Q: What does r²SCAN+rVV10 on rev-vdW-DF2 geometries give for an ordered monolayer of the phosphonic acid C11H26NO3P (R-PO(OH)2 → RPO3H* + H*, R = 11-aminoundecyl, H* on a surface anion) on bare α-Al2O3(0001) (2.56 molecules per nm², 1 per cell) (remark: not checked against measurements; protons moved, so the layer isn't quite the equation's product; includes a rearrangement of the surface)?
A: The reaction energy per molecule relative to the uncoated surface and gas-phase molecules (negative = favorable) is -5.45 eV.

Task: estimate the optB88-vdW on rev-vdW-DF2 geometries result for an ordered monolayer of the carboxylic acid C13H10O2 (R-COOH → RCOO* + ½ H2, R = biphenyl-4-yl) on pristine Rh(111) (4.02 molecules per nm², 2 per cell) (remark: not checked against measurements).
Answer: reaction energy per molecule relative to the uncoated surface and gas-phase molecules (negative = favorable) -1.82 eV

Q: What does optB88-vdW on rev-vdW-DF2 geometries give for an ordered monolayer of the phosphonic acid C11H26NO3P (R-PO(OH)2 → RPO3H* + ½ H2, R = 11-aminoundecyl) on pristine Ni(111) (4.81 molecules per nm², 1 per cell) (remark: not checked against measurements)?
A: The reaction energy per molecule relative to the uncoated surface and gas-phase molecules (negative = favorable) is -2.95 eV.

Q: What does BEEF-vdW on rev-vdW-DF2 geometries give for an ordered monolayer of the sulfonic acid C12H26O3S (R-SO3H → RSO3* + ½ H2, R = dodecyl) on pristine Ta(110) (5.21 molecules per nm², 2 per cell) (remark: not checked against measurements)?
A: The reaction energy per molecule relative to the uncoated surface and gas-phase molecules (negative = favorable) is -2.71 eV and the work function of the surface without the monolayer is 5.01 eV.

Q: What does rev-vdW-DF2 give for an ordered monolayer of the phosphonic acid C6H7O3P (R-PO(OH)2 → RPO3* + H2, R = phenyl) on pristine Au(111) (3.43 molecules per nm², 1 per cell) (remark: not checked against measurements; without the herringbone reconstruction)?
A: The reaction energy per molecule relative to the uncoated surface and gas-phase molecules (negative = favorable) is 0.89 eV, the ΔE_rxn per unit area (vs uncoated surface + gas, negative if exothermic) is 3.1 eV/nm² and the work function of the surface without the monolayer is 5.47 eV.

Task: estimate the rev-vdW-DF2 result for an ordered monolayer of the phosphonic acid C4H11O3P (R-PO(OH)2 → RPO3* + H2, R = butyl) on bare RuAl(110) (3.19 molecules per nm², 2 per cell) (remark: not checked against measurements; r2SCAN+rVV10's magnetism here may be an artefact; the molecules pull a cation off the surface, and may etch it).
Answer: reaction energy per molecule relative to the uncoated surface and gas-phase molecules (negative = favorable) -2.77 eV and ΔE_rxn per unit area (vs uncoated surface + gas, negative if exothermic) -8.8 eV/nm²

Q: What does rev-vdW-DF2 give for an ordered monolayer of the carboxylic acid C19H38O2 (R-COOH → RCOO* + ½ H2, R = octadecyl) on pristine Al(111) (3.63 molecules per nm², 1 per cell) (remark: not checked against measurements; a thicker slab binds a little more weakly)?
A: The reaction energy per molecule relative to the uncoated surface and gas-phase molecules (negative = favorable) is -3.19 eV and the ΔE_rxn per unit area (vs uncoated surface + gas, negative if exothermic) is -11.6 eV/nm².

Task: estimate the rev-vdW-DF2 result for an ordered monolayer of the thiol C18H38S (R-SH → RS* + ½ H2, R = octadecyl) on uncoated NiAl(110) substrate (4.33 molecules per nm², 1 per cell) (remark: not checked against measurements).
Answer: reaction energy per molecule relative to the uncoated surface and gas-phase molecules (negative = favorable) -2.61 eV, ΔE_rxn per unit area (vs uncoated surface + gas, negative if exothermic) -11.3 eV/nm² and work function of the surface without the monolayer 4.97 eV

Task: estimate the rev-vdW-DF2 result for an ordered monolayer of the phosphonic acid C11H25O3P (R-PO(OH)2 → RPO3H* + ½ H2, R = undecyl) on bare Pt(111) (4.28 molecules per nm², 2 per cell) (remark: not checked against measurements).
Answer: reaction energy per molecule relative to the uncoated surface and gas-phase molecules (negative = favorable) -1.64 eV, ΔE_rxn per unit area (vs uncoated surface + gas, negative if exothermic) -7.0 eV/nm² and work function of the surface without the monolayer 5.99 eV

Q: What does r²SCAN+rVV10 on rev-vdW-DF2 geometries give for an ordered monolayer of the sulfonic acid C4H10O3S (R-SO3H → RSO3* + H*, R = butyl, H* on a surface anion) on uncoated RuO2(110) substrate (2.55 molecules per nm², 1 per cell) (remark: not checked against measurements; r2SCAN+rVV10's magnetism here may be an artefact; without spin, though the layer may be magnetic)?
A: The reaction energy per molecule relative to the uncoated surface and gas-phase molecules (negative = favorable) is -3.67 eV.

Q: What does rev-vdW-DF2 give for an ordered monolayer of the thiol C7H8S (R-SH → RS* + H*, R = benzyl, H* on a surface anion) on adsorbate-free rutile-type TiO2(110) (2.61 molecules per nm², 1 per cell) (remark: not checked against measurements; sensitive to the slab's thickness)?
A: The reaction energy per molecule relative to the uncoated surface and gas-phase molecules (negative = favorable) is -1.14 eV and the ΔE_rxn per unit area (vs uncoated surface + gas, negative if exothermic) is -3.0 eV/nm².

Task: estimate the BEEF-vdW on rev-vdW-DF2 geometries result for an ordered monolayer of the thiol C6HF5S (R-SH → RS* + H*, R = pentafluorophenyl, H* on a surface anion) on bare rutile SnO2(110) (2.33 molecules per nm², 1 per cell) (remark: not checked against measurements; sensitive to the slab's thickness).
Answer: reaction energy per molecule relative to the uncoated surface and gas-phase molecules (negative = favorable) -1.90 eV

Q: What does BEEF-vdW on rev-vdW-DF2 geometries give for an ordered monolayer of the silanetriol C12H28O3Si (O-H* + R-Si(OH)3 → O-Si(OH)2R* + H2O, R = dodecyl) on hydroxylated m-ZrO2(-111), 4.5 bridging OH groups per nm² (4.51 molecules per nm², 2 per cell) (remark: not checked against measurements; the silanes aren't cross-linked; includes a rearrangement of the surface)?
A: The reaction energy per molecule relative to the uncoated surface and gas-phase molecules (negative = favorable) is -1.09 eV.

Task: estimate the optB88-vdW on rev-vdW-DF2 geometries result for an ordered monolayer of the phosphonic acid C18H39O3P (R-PO(OH)2 → RPO3H* + ½ H2, R = octadecyl) on bare WC(0001), ending in W (4.55 molecules per nm², 1 per cell) (remark: not checked against measurements).
Answer: reaction energy per molecule relative to the uncoated surface and gas-phase molecules (negative = favorable) -5.12 eV

Task: estimate the BEEF-vdW on rev-vdW-DF2 geometries result for an ordered monolayer of the thiol C4H10S (R-SH → RS* + ½ H2, R = butyl) on pristine Ti(0001) (4.49 molecules per nm², 1 per cell) (remark: not checked against measurements; r2SCAN+rVV10's magnetism here may be an artefact; without spin, though the layer may be magnetic).
Answer: reaction energy per molecule relative to the uncoated surface and gas-phase molecules (negative = favorable) -2.64 eV

Task: estimate the r²SCAN+rVV10 on rev-vdW-DF2 geometries result for an ordered monolayer of the thiol C12H10S (R-SH → RS* + H*, R = biphenyl-4-yl, H* on a surface anion) on uncoated AlN(10-10) substrate (2.59 molecules per nm², 2 per cell) (remark: not checked against measurements).
Answer: reaction energy per molecule relative to the uncoated surface and gas-phase molecules (negative = favorable) -3.94 eV

Q: What does BEEF-vdW on rev-vdW-DF2 geometries give for an ordered monolayer of the alkyne C14H26 (Ge-H* + R-C≡CH → Ge-CH=CHR*, R = dodecyl) on hydrogen-terminated germanium (111) surface with a single hydrogen atom on every outermost germanium atom (3.61 molecules per nm², 1 per cell) (remark: not checked against measurements)?
A: The reaction energy per molecule relative to the uncoated surface and gas-phase molecules (negative = favorable) is -2.47 eV.

Task: estimate the rev-vdW-DF2 result for an ordered monolayer of the sulfonic acid C6H6O3S (R-SO3H → RSO3* + H*, R = phenyl, H* on a surface anion) on bare wurtzite ZnO(10-10) (2.39 molecules per nm², 2 per cell) (remark: not checked against measurements).
Answer: reaction energy per molecule relative to the uncoated surface and gas-phase molecules (negative = favorable) -2.95 eV and ΔE_rxn per unit area (vs uncoated surface + gas, negative if exothermic) -7.0 eV/nm²

Task: estimate the BEEF-vdW on rev-vdW-DF2 geometries result for an ordered monolayer of the thiol C8H18S (R-SH → RS* + H*, R = octyl, H* on a surface anion) on adsorbate-free rutile-type GeO2(110) (4.2 molecules per nm², 3 per cell) (remark: not checked against measurements; sensitive to the slab's thickness; not every molecule is bonded to the surface; protons moved, so the layer isn't quite the equation's product).
Answer: reaction energy per molecule relative to the uncoated surface and gas-phase molecules (negative = favorable) -1.36 eV

Q: What does BEEF-vdW on rev-vdW-DF2 geometries give for an ordered monolayer of the sulfonic acid C18H38O3S (R-SO3H → RSO3* + ½ H2, R = octadecyl) on uncoated TiN(100) substrate (4.48 molecules per nm², 2 per cell) (remark: not checked against measurements)?
A: The reaction energy per molecule relative to the uncoated surface and gas-phase molecules (negative = favorable) is -3.42 eV and the work function of the surface without the monolayer is 3.14 eV.

Task: estimate the BEEF-vdW on rev-vdW-DF2 geometries result for an ordered monolayer of the carboxylic acid C9H18O2 (R-COOH → RCOO* + H*, R = octyl, H* on a surface anion) on bare tetragonal SrTiO3(001), TiO2-ended (4.95 molecules per nm², 3 per cell) (remark: not checked against measurements).
Answer: reaction energy per molecule relative to the uncoated surface and gas-phase molecules (negative = favorable) -1.84 eV

Task: estimate the BEEF-vdW on rev-vdW-DF2 geometries result for an ordered monolayer of the phosphonic acid C8H19O3P (R-PO(OH)2 → RPO3H* + H*, R = octyl, H* on a surface anion) on bare GaN(10-10) (4.06 molecules per nm², 2 per cell) (remark: not checked against measurements; protons moved, so the layer isn't quite the equation's product).
Answer: reaction energy per molecule relative to the uncoated surface and gas-phase molecules (negative = favorable) -4.41 eV

Task: estimate the rev-vdW-DF2 result for an ordered monolayer of the alkyne C12H5F17 (R-C≡CH → RCC* + ½ H2, R = 1H,1H,2H,2H-perfluorodecyl) on bare Ag(111) (2.78 molecules per nm², 1 per cell) (remark: not checked against measurements).
Answer: reaction energy per molecule relative to the uncoated surface and gas-phase molecules (negative = favorable) -0.71 eV, ΔE_rxn per unit area (vs uncoated surface + gas, negative if exothermic) -2.0 eV/nm² and work function of the surface without the monolayer 4.77 eV

Task: estimate the BEEF-vdW on rev-vdW-DF2 geometries result for an ordered monolayer of C6H6O (R-OH → RO* + H*, R = phenyl, H* on a surface anion) on bare MgO(100) (4.55 molecules per nm², 2 per cell) (remark: not checked against measurements; protons moved, so the layer isn't quite the equation's product).
Answer: reaction energy per molecule relative to the uncoated surface and gas-phase molecules (negative = favorable) -0.76 eV

Q: What does rev-vdW-DF2 give for an ordered monolayer of the aminosilane C10H16F9NSi (O-H* + R-SiMe2(NMe2) → O-SiMe2R* + HNMe2, R = 1H,1H,2H,2H-perfluorohexyl) on fully OH-capped 4H-SiC(0001) surface, one OH per topmost Si (2.44 molecules per nm², 1 per cell) (remark: not checked against measurements; on the hexagonally stacked one of this polytype's two terraces)?
A: The reaction energy per molecule relative to the uncoated surface and gas-phase molecules (negative = favorable) is -0.53 eV and the ΔE_rxn per unit area (vs uncoated surface + gas, negative if exothermic) is -1.3 eV/nm².

Q: What does optB88-vdW on rev-vdW-DF2 geometries give for an ordered monolayer of the carboxylic acid C12H25NO2 (R-COOH → RCOO* + H*, R = 11-aminoundecyl, H* on a surface anion) on uncoated Cu2O(111) substrate (3.23 molecules per nm², 1 per cell) (remark: not checked against measurements; a non-stoichiometric surface may be more stable; protons moved, so the layer isn't quite the equation's product; includes a rearrangement of the surface)?
A: The reaction energy per molecule relative to the uncoated surface and gas-phase molecules (negative = favorable) is -2.86 eV.

Q: What does optB88-vdW on rev-vdW-DF2 geometries give for an ordered monolayer of the phosphonic acid C11H26NO3P (R-PO(OH)2 → RPO3H* + ½ H2, R = 11-aminoundecyl) on pristine W(110) (4.72 molecules per nm², 1 per cell) (remark: not checked against measurements)?
A: The reaction energy per molecule relative to the uncoated surface and gas-phase molecules (negative = favorable) is -4.31 eV.

Q: What does r²SCAN+rVV10 on rev-vdW-DF2 geometries give for an ordered monolayer of the phosphonic acid C12H27O3P (R-PO(OH)2 → RPO3* + H2, R = dodecyl) on pristine Ir(111) (5.24 molecules per nm², 1 per cell) (remark: not checked against measurements; a thicker slab probably binds a little more strongly)?
A: The reaction energy per molecule relative to the uncoated surface and gas-phase molecules (negative = favorable) is -2.04 eV.

Q: What does BEEF-vdW on rev-vdW-DF2 geometries give for an ordered monolayer of the phosphonic acid C12H11O3P (R-PO(OH)2 → RPO3H* + ½ H2, R = biphenyl-4-yl) on pristine Co(0001) (4.76 molecules per nm², 2 per cell) (remark: not checked against measurements)?
A: The reaction energy per molecule relative to the uncoated surface and gas-phase molecules (negative = favorable) is -1.35 eV and the work function of the surface without the monolayer is 5.14 eV.

Q: What does rev-vdW-DF2 give for an ordered monolayer of the thiol C12H26S (R-SH → RS* + ½ H2, R = dodecyl) on pristine Ru(10-10) (4.36 molecules per nm², 1 per cell) (remark: not checked against measurements)?
A: The reaction energy per molecule relative to the uncoated surface and gas-phase molecules (negative = favorable) is -3.35 eV, the ΔE_rxn per unit area (vs uncoated surface + gas, negative if exothermic) is -14.6 eV/nm² and the work function of the surface without the monolayer is 5.04 eV.